Calculated properties

Be2O4Si (I-4), temperature: 300 by r2SCAN => lattice thermal conductivity along c at 300 K by the Boltzmann equation in r2SCAN 78.06 W/(m K), ratio of the lattice thermal conductivity to the linear expansion at 300 K in r2SCAN 20.16 MW/m
Zr2Ru3SiTe (R3m) by revTPSS => formation energy -0.7 eV per atom
As3In5P2 (R3m) by r2SCAN+rVV10 => bulk modulus 64 GPa
AsCaP2 (P-1) by r2SCAN => density 3.45 g/cm³, energy above competing phases 39 meV/atom, cohesive energy 3.62 eV/atom, states at Fermi level 0.02 per eV per atom
CdMg3Po4 (I-42m) by r2SCAN+rVV10 => lattice thermal conductivity in its best direction at 300 K by the Boltzmann equation in r2SCAN 3.01 W/(m K)
α-CoV2O6 (C2/m), temperature: 300 by r2SCAN+U (remark: without scattering by spins) => lattice thermal conductivity in its best direction at 300 K by the Boltzmann equation in r2SCAN+U 7.15 W/(m K), mean lattice thermal conductivity with one isotope of each element at 300 K by the Boltzmann equation in r2SCAN+U 4.83 W/(m K), lattice thermal conductivity along a at 300 K by the Boltzmann equation in r2SCAN+U 4.06 W/(m K), lattice thermal conductivity along b at 300 K by the Boltzmann equation in r2SCAN+U 7.15 W/(m K), lattice thermal conductivity along c at 300 K by the Boltzmann equation in r2SCAN+U 3.93 W/(m K)
VF2 (Pbca) by r2SCAN => largest atomic moment 2.25 μB, magnetisation 0.00 T, lead of parallel spins over the best other order -18 meV per magnetic atom
BeN2Si (P-4m2) by r2SCAN, quasi-harmonic to first order => mean linear thermal expansion at 300 K by r2SCAN 3.1 10⁻⁶/K, mean linear thermal expansion from 300 to 1000 K by r2SCAN 5.4 10⁻⁶/K, mean Grüneisen parameter at 300 K by r2SCAN 0.88, thermal pressure coefficient at 300 K by r2SCAN 2.20 MPa/K, thermal expansion along a at 300 K by r2SCAN 2.7 10⁻⁶/K, thermal expansion along b at 300 K by r2SCAN 2.7 10⁻⁶/K
GaPt2S2Sb (P21) by HSE06 => computed band gap 0.4 eV
C3N2Si4Zn (Cmc21) by r2SCAN => magnetic moment 0.0 μB per atom
(010) F3MgNa surface (Pnma) by r2SCAN => surface energy 0.7 J/m²
CCl3La3 (I4132) by r2SCAN => width of the hyperbolic range of photon energy 0.00 eV, chroma C* 1, lightness L* 46, redness a* -1, yellowness b* -1, least plasma energy over polarisations 1.66 eV